{"formula": "MoPO5", "sg": "C2/c, No. 15", "case": "at 4 GPa", "xc": "PBEsol+DMFT", "largest lasting magnetic moment of any d shell in the paramagnetic regime [Bohr magnetons]": 0.742, "highest instantaneous on-site magnetic moment of the d electrons [Bohr magnetons]": 1.675, "QP mass enhancement": 1.949}